When the reactant complex of the gas-phase abstraction Cu(acac)2 + O → Cu(CH3C(O)CHC(CH2)O)(acac) + OH (quartet; acac: acetylacetonate) is calculated with ωB97X-D3(BJ), the C-H distance (bond that the reaction breaks) is 1.10 Å, the C-H Mayer bond order (bond that the reaction breaks) is 0.95, the O-H distance (bond that the reaction forms) is 3.15 Å and the O-H Mayer bond order (bond that the reaction forms) is 0.00.
When the product complex of the gas-phase abstraction Ti(N(CH3)2)2Cl2 + O → Ti(CH3NCH2)(N(CH3)2)Cl2 + OH (total spin 1) is calculated with ωB97X-D3(BJ), the C-H distance (bond that the reaction breaks) is 4.51 Å, the C-H Mayer bond order (bond that the reaction breaks) is 0.00, the O-H distance (bond that the reaction forms) is 0.96 Å and the O-H Mayer bond order (bond that the reaction forms) is 0.96.
When the gas-phase abstraction Ni(Me-amd)2 + OH → Ni(CH3NC(CH3)NCH2)(Me-amd) + H2O (Me-amd: N,N'-dimethylacetamidinate) is calculated with ωB97X-D3(BJ), the C-H distance (reacting bond in the first reactant) is 1.11 Å, the C-H Mayer bond order (reacting bond in the first reactant) is 0.95, the Hirshfeld charge on the Ni in the first reactant is 0.18 e and the Hirshfeld charge on the C at the reaction site in the first reactant is -0.07 e.
When the reactant complex of the gas-phase abstraction Mo((CH3)3CN)2(N(CH3)2)2 + CH3 → Mo(CH3C(CH2)(CH3)N)((CH3)3CN)(N(CH3)2)2 + CH4 (multiplicity = 2) is calculated with ωB97X-D3(BJ), the C-H distance (bond that the reaction breaks) is 1.10 Å, the C-H Mayer bond order (bond that the reaction breaks) is 0.95, the C-H distance (bond that the reaction forms) is 2.81 Å and the C-H Mayer bond order (bond that the reaction forms) is 0.02.
When the formation of RuH(CH2CHCH2)2(CH3) from Ru(CH2CHCH2)2 and CH4 by gas-phase oxidative addition is calculated with ωB97X-D3(BJ) (remark: a species has a lower, rearranged form), the C-H distance (broken bond, in the product) is 2.47 Å, the C-H Mayer bond order (broken bond, in the product) is 0.02, the Ru-C distance (new bond in the product) is 2.05 Å, the Ru-C Mayer bond order (new bond in the product) is 1.05, the Ru-H distance (new bond in the product) is 1.59 Å and the Ru-H Mayer bond order (new bond in the product) is 0.72.